DFT results

a free-standing (111) film of 5 cation layers cut from polar orthorhombic (Pca21) ZrO2, polar axis c, with 3 NH3 taken up on each face per 46 Å² cell by r²SCAN+rVV10 (remark: not checked against measurements; includes the effect of the field from its faces' net charge) → excess stress per face along the cell's 7.17 Å edge (positive if tensile) -0.03 N/m, excess stress per face perpendicular to the cell's 7.17 Å edge (positive if tensile) 0.23 N/m, magnitude of the shear excess stress per face along the cell's 7.17 Å edge 0.08 N/m